CoAu3 (R-3m) by PET-OMat-S (machine-learned potential) → VRH shear modulus G 17.51 GPa, isotropic Young's modulus in the Voigt–Reuss–Hill (VRH) scheme 50.34 GPa, C11 171.1 GPa, C12 130.2 GPa, C13 110.2 GPa, C33 163.3 GPa
Ga3AlAs3Sb (Amm2) by HSE → me* 0.10 m0
Cu2GeS2Se (Imm2, orthorhombic), -1% biaxial strain in the (001) plane by HISS → theoretical band gap 1.31 eV
La2TiInO6 (R-3, rhombohedral) by GGA-PBEsol → bulk modulus B0 159 GPa
ordered Ge0.875Si0.125 (Cm, monoclinic), +2.25% shear strain between [100] and [010] by GFN1-xTB (tight binding) → softest optical mode frequency at q = 0 (negative if unstable) 51.93 1/cm
Li2TlGaTe4 (I-4) by GGA-PBEsol → softest optical mode frequency at q = 0 (negative if unstable) 34.72 1/cm
HfAgSn (P63mc, hexagonal) by MACE-MPA-0 (machine-learned potential) → softest optical mode frequency at q = 0 (negative if unstable) 75.31 1/cm
Sc6TaVO2 (Fm-3m, cubic) by HSE12s → magnetization M 0.22 μB per atom
Pd2Si (P-62m, hexagonal) by GGA-PBEsol → phonon-limited in-plane resistivity ρab at 300 K 22.75 μΩ·cm, ρc (phonon-limited, 300 K) 16.32 μΩ·cm, λe-ph 0.307, 300 K electron mean free path 10.02 nm [measured: resistivity = 18.91 μΩ cm (single crystal, in the basal plane, 293 K), resistivity = 13.7 μΩ cm (Fe2P type, single crystal, along c, 298 K)]
Pb3HgTe4 (Cmmm, orthorhombic) by LDA (remark: doubtful: it includes the strain energy of another functional's geometry) → E_f -0.26 eV/atom
Pb2AlTaO6 (P4/mmm, tetragonal) by HSE → cell length a 3.945 angstrom, lattice constant c 7.831 angstrom, density ρ 9.788 g/cm³, average nearest-neighbor distance 2.085 angstrom
Pd3Zn (Pm-3m, cubic), -1.5% biaxial strain in the (001) plane by HSE → DOS within ~0.2 eV of EF 0.751 states/eV per atom, mean Fermi velocity ⟨vF⟩ 4.493 10⁵ m/s, energy relative to the unstrained structure -1.328 meV atom⁻¹, mean in-plane normal stress in the tension-positive convention 0.063 GPa
HfTaO4 (I41md, tetragonal) by PET-OMat-S (machine-learned potential) (remark: without LO-TO splitting) → maximum zone-center phonon frequency (no LO-TO splitting) 657 1/cm
MgBi2Te4 (R-3m) by r2SCAN+D3(BJ) → cell volume per atom 32.4 Å3/atom
TaRh (P21/m, monoclinic) by GGA-PBEsol → DOS within ~0.4 eV of EF 0.740 states/eV per atom
HfTeS4 (C2/m, monoclinic) by OFR2 → theoretical minimum direct band gap 1.097 eV